DFT results

[HSE06] Ge3Si in P-3m1: computed min. direct gap = 0.830 eV
[PBEsol] Mn3FeGe4 in R3 (remark: doubtful: it includes the strain energy of another functional's geometry): formation energy = -0.18 eV/atom
[PET-OMat-S (machine-learned potential)] MoRu3 in Imm2, +1.5% uniaxial strain along [001]: strain energy per atom = 3.440 meV/atom, stress along the uniaxial loading direction (positive for tension) = 5.152 GPa
[r2SCAN] B2 rhodium aluminide, at 2.5 GPa: volume = 13.2 Å³/atom
[PBE] spinel cadmium indium sulfide (remark: doubtful): static dielectric constant ε0 = 14.2; vs measured: static permittivity 17
[PBEsol] Ge2SSe, 2D sheet: IP = 4.37 eV
[PBE] ZrTi2Si2Ge in Cmmm: distance from Zr to its farthest first-shell neighbor = 3.056 Å
[GW (G₀W₀@PBE)] zinc-blende cadmium sulphide, -3% uniaxial strain along [001]: computed band gap = 1.86 eV; vs measured: unstrained CdS (cubic, F-43m): band gap 2.5 eV (direct)
[PET-OMAD-S (machine-learned potential)] GePb3C3Sn in R3m: formation energy = 1.11 eV/atom
[LDA] In2Al2N3As in Cm, -2.4% uniaxial strain along [010]: volume = 14.8 Å³/atom
[PBE] cubic perovskite yttrium orthoaluminate: hole effective mass (harmonic mean over directions) = 0.739 m0
[PBEsol] BaSrTi2O6 in Fm-3m, -3% biaxial strain in the (111) plane, other dimensions held: conduction-band effective mass = 0.51 m0